Computed values

Calculations on a complex of one oxygen vacancy and one added nitrogen atom near the boundary between an amorphous Al₂O₃ film and bixbyite-phase In₂O₃(001) (4.7 Å into the bixbyite In2O3 from interface 1) with HISS (remark: one site in one model; the same calculation in HSE06 missed its lab check) yield a +3/+2 transition level above the VBM of bixbyite In₂O₃ of 1.83 eV, a +2/0 transition level above the VBM of bixbyite In₂O₃ of 2.10 eV and a 0/-1 transition level above the VBM of bixbyite In₂O₃ of 2.50 eV.